near-interface Si dangling-bond defect backed by one Si and two O in SiO2 on Si(110), 1.4 Å into the amorphous SiO2 from interface 1, total charge 0, reaction: Si-H + HF → Si-F + H2 by HSE06 + transition-state theory with a kT/h prefactor (remark: one path at one site in one model; the products have a lower arrangement; not checked against measurements) -> log10 k_r (s⁻¹, ZPE-corrected, T = 125 °C) -12.8, log10 k_r (s⁻¹, ZPE-corrected, T = 400 °C) -2.1
silicon dangling bond back-bonded to three nitrogen atoms near the interface of Si3N4 on polar Al0.25Ga0.75N faces, 5.1 Å into the amorphous Si3N4 from interface 2, the N face, (000-1), of Al0.25Ga0.75N against Si3N4, total charge 0, reaction: Si-H + H′2 → Si-H′ + HH′ by r2SCAN + transition-state theory with a kT/h prefactor (remark: one path at one site in one model; the products have a lower arrangement; not checked against measurements) -> log10 k_r (s⁻¹, ZPE-corrected, T = 125 °C) 6.9, log10 k_r (s⁻¹, ZPE-corrected, T = 400 °C) 9.6
V_O near the a-SiO2/a-InGaZnO4 interface, model 2, 1.3 Å into the amorphous InGaZnO4 from interface 2, total charge 0, reaction: the O vacancy + H2 → 2 H on its cations by r2SCAN + transition-state theory with a kT/h prefactor (remark: one path at one site in one model; an end point may not be fully relaxed; more than one step, with one saddle converged; not checked against measurements) -> log10 k_r (s⁻¹, ZPE-corrected, T = 125 °C) -3.7, log10 k_r (s⁻¹, ZPE-corrected, T = 400 °C) 3.3
undercoordinated C atom with three Si neighbours near the interface of 4H-SiC/SiO2 on the polar faces of the 4H-SiC, 0.8 Å into the 4H-SiC from interface 2, the C face, (000-1), of 4H-SiC against SiO2, total charge 0, reaction: C• + H2 → C-H + H by r2SCAN+rVV10 + transition-state theory with a kT/h prefactor (remark: one path at one site in one model; the H2 is bound to the site; the released atom ends up bonded, not free; the same calculation in HSE06 missed its lab check) -> log10 k_r (s⁻¹, ZPE-corrected, T = 125 °C) 4.1, log10 k_r (s⁻¹, ZPE-corrected, T = 400 °C) 7.9
Ge_2Si≡Ge• centre near the interface of SiO2 on relaxed Si0.25Ge0.75(001), 0.5 Å into the Si0.25Ge0.75 from interface 2, total charge 0, reaction: Ge-H → bare Ge + H in a nearby bond by HISS + transition-state theory with a kT/h prefactor (remark: one path at one site in one model; the products have a lower arrangement; the same calculation in HSE06 missed its lab check) -> log10 k_r (s⁻¹, ZPE-corrected, T = 125 °C) 3.2, log10 k_r (s⁻¹, ZPE-corrected, T = 400 °C) 7.4
O vacancy near the interface of La-doped HfO2/SiO2 on Si(001), 4.8 Å into the amorphous HfO2 from interface 2, the first interface of SiO2 with HfO2, total charge +1, reaction: H in the O vacancy → the vacancy + H on a nearby anion by HISS + transition-state theory with a kT/h prefactor (remark: one path at one site in one model; the products have a lower arrangement; not checked against measurements) -> log10 k_r (s⁻¹, ZPE-corrected, T = 125 °C) 5.4, log10 k_r (s⁻¹, ZPE-corrected, T = 400 °C) 8.7
As dangling-bond centre with one As, one Ga and one In neighbour near the interface of Al2O3 and As-terminated In0.5Ga0.5As(001), 1.4 Å into the In0.5Ga0.5As from interface 2, the lower As-terminated (001) face of In0.5Ga0.5As against Al2O3, total charge 0, reaction: among the atoms of As• + HF, a step that breaks As-H and forms As-H by r2SCAN + transition-state theory with a kT/h prefactor (remark: one path at one site in one model; a more direct path may be much lower; more than one step, with one saddle converged; the products have a lower arrangement; not checked against measurements) -> log10 k_r (s⁻¹, ZPE-corrected, T = 125 °C) -12.0, log10 k_r (s⁻¹, ZPE-corrected, T = 400 °C) -1.6